First-principles data

Within optB86b-vdW, NbTlNa<sub>2</sub>O<sub>4</sub> [#121] is found to have a direction-averaged hole mass m<sub>h</sub> (harmonic mean) of 2.708 mₑ.
Mo<sub>2</sub>O<sub>2</sub>ICl<sub>7</sub> [#1] (at a pressure of 0.5 GPa) was studied in HLE17 (remark: doubtful), where its direction-averaged hole mass m<sub>h</sub> (harmonic mean) equals 3.136 mₑ.
Within MS-PBEl, CsRbSb2O5 [P1, no. 1] (remark: doubtful) is found to have a direction-averaged hole mass m<sub>h</sub> (harmonic mean) of 5.345 mₑ.
Hf2FePtSb2 [I-42d] (+1.2% biaxial strain in the (001) plane) was studied in PBEsol (remark: doubtful), where its direction-averaged hole mass m<sub>h</sub> (harmonic mean) equals 1.216 mₑ.
CaSrTeO<sub>5</sub> [#8] was studied in r2SCAN, where its direction-averaged hole mass m<sub>h</sub> (harmonic mean) equals 3.228 mₑ, its Hill shear modulus equals 20.92 GPa, its Young's modulus (Voigt–Reuss–Hill average) equals 58.49 GPa, its VRH Poisson's ratio equals 0.398 and its longitudinal sound velocity v<sub>l</sub> (polycrystalline) equals 5.300 km s⁻¹.
Within HLE16, Ca2GeO4 [Ama2] (remark: doubtful) is found to have a direction-averaged hole mass m<sub>h</sub> (harmonic mean) of 1.689 mₑ.
fergusonite gadolinium niobate was studied in HSE06, where its direction-averaged hole mass m<sub>h</sub> (harmonic mean) equals 1.570 mₑ and its maximum spin magnetic moment on a single atom equals 6.940 μB.
Within r2SCAN, Pb2Mg6Se7S [Cm] is found to have a direction-averaged hole mass m<sub>h</sub> (harmonic mean) of 0.516 mₑ.
Na<sub>2</sub>Ge<sub>4</sub>O<sub>9</sub> [#29] was studied in r2SCAN, where its direction-averaged hole mass m<sub>h</sub> (harmonic mean) equals 2.483 mₑ.
SnS2 [P21/c] was studied in LDA (remark: doubtful), where its direction-averaged hole mass m<sub>h</sub> (harmonic mean) equals 0.746 mₑ.
Zn3SnHg2S6 [P1] was studied in r2SCAN (remark: doubtful), where its direction-averaged hole mass m<sub>h</sub> (harmonic mean) equals 1.432 mₑ.
Within LDA, Sr2CaHf3O9 [Pm] (remark: doubtful) is found to have a direction-averaged hole mass m<sub>h</sub> (harmonic mean) of 2.696 mₑ.
Within r2SCAN, orthorhombic Bi2Se3 [Pnma] (+1.5% shear strain between [010] and [001]) is found to have a direction-averaged hole mass m<sub>h</sub> (harmonic mean) of 0.562 mₑ, a strain energy E<sub>s</sub> of 0.449 meV per atom and a τ<sub>shear</sub> of 0.323 GPa. In the lab, unstrained Bi2Se3 (R-3m) shows a hole mass of 0.12 m_e.
GaSrBO<sub>4</sub> [#62] was studied in PBEsol, where its direction-averaged hole mass m<sub>h</sub> (harmonic mean) equals 1.937 mₑ.
CdPb<sub>4</sub>S<sub>3</sub>Se<sub>2</sub> [#107] was studied in r2SCAN, where its direction-averaged hole mass m<sub>h</sub> (harmonic mean) equals 0.245 mₑ.
Within rVV10, NaLiNb2S4 [P-3m1] is found to have a direction-averaged hole mass m<sub>h</sub> (harmonic mean) of 0.632 mₑ, a Hill shear modulus of 52.31 GPa, a Young's modulus (Voigt–Reuss–Hill average) of 128.7 GPa, a C11 of 172.1 GPa and a C12 of 49.59 GPa.